First-principles data

non-crystalline In-Ga oxide of metal composition In:Ga = 1:2, O atom (neighbours Ga at 1.96 Å (which has 5 O), In at 2.11 Å (6 O), In at 2.11 Å (6 O); 3.52 Å from the defect) at an O vacancy holding one H (charge -1; as H on metal; the missing O was bonded to 2 In and 1 Ga; nearest metals Ga at 1.5 Å, In at 2.0 Å, In at 2.4 Å, Ga at 3.0 Å and Ga at 3.4 Å)
functional: r²SCAN
remark: such values missed their lab check; a learned potential made the glass; metals trap two of the electrons, and in HSE06 such forms are almost never as stable as charge +1
quadrupole coupling C_Q of ¹⁷O: 4.66 MHz
field-gradient asymmetry η: 0.39

non-crystalline In-Zn oxide of metal composition In:Zn = 1:1, O atom (neighbours Zn at 1.91 Å (which has 3 O), Zn at 1.95 Å (4 O), In at 2.12 Å (6 O); 2.74 Å from the defect) at interstitial H (charge 0; as H on metal; nearest metals Zn at 1.6 Å, Zn at 1.9 Å, In at 2.4 Å, Zn at 3.1 Å and Zn at 3.2 Å)
functional: HSE06 on r2SCAN geometries
remark: a learned potential made the glass; the structure isn't a minimum in HSE06; this form is never the stable one in HSE06
net s spin on the atom (in its PAW sphere): 0.003 electrons
net p spin on the atom (in its PAW sphere): 0.111 electrons

wurtzite GaN co-doped with Mg (4.17% of cation sites) and Nb (2.08% of cation sites), relaxed lattice parameters and positions (zero stress), one Ga45Mg2NbN48 SQS, no configurational averaging
functional: LDA
remark: not checked against measurements
electromechanical coupling kt²: 2.1 %

gaseous 1,4-C6H4(NH2)2⁺, doublet, cation of: 1,4-diaminobenzene
functional: ωB97X-D3(BJ)
zero-point energy: 3.715 eV

S2 W1, S knock-on, 2H polytype, bonded to 3 W, 150-atom cell at 0 K, at r2SCAN+rVV10's lattice, kicked about 3° off the line of one of its bonds, towards that neighbour, 3° from pointing at a bonded neighbour, 47° from the c axis, on a line that passes 0.1 Å from the W atom 2.4 Å ahead, one trajectory after a recoil of 17.2 eV
functional: r2SCAN molecular dynamics
kinetic energy of the struck atom (at 4.48 fs): 14.72 eV
kinetic energy of the struck atom (at 5.68 fs): 12.77 eV
kinetic energy of the struck atom (at 8.42 fs): 6.04 eV
kinetic energy of the struck atom (at 11.9 fs): 0.04 eV
kinetic energy of the struck atom (at 17.38 fs): 6.90 eV
kinetic energy of the struck atom (at 26.62 fs): 9.47 eV

Ni in place of one W atom 5.1 Å below the Si-terminated tetragonal WSi2(112) surface
functional: rev-vdW-DF2
remark: this method missed its lab check on pure metals
substitution energy (Ni taken from ferromagnetic solid Ni, W returned to solid W): 1.33 eV

2H-MoTe2 (P63/mmc), interstitial Cu, with the pure elements as reservoirs
functional: HSE06
remark: a lower state may be missing; not converged with the cell's size; not checked against measurements
formation energy with Fermi level at valence band top (charge 0): 1.22 eV

an isolated pair of neutral K and Ge atoms, lowest electronic state found
functional: scalar-relativistic r2SCAN
energy of the next electron configuration found above the lowest (0.25 Å apart): 0.95 eV
energy of the next electron configuration found above the lowest (0.3 Å apart): 0.05 eV
energy of the next electron configuration found above the lowest (0.4 Å apart): 0.36 eV
energy of the next electron configuration found above the lowest (0.45 Å apart): 0.49 eV
energy of the next electron configuration found above the lowest (0.5 Å apart): 0.30 eV
energy of the next electron configuration found above the lowest (0.8 Å apart): 0.55 eV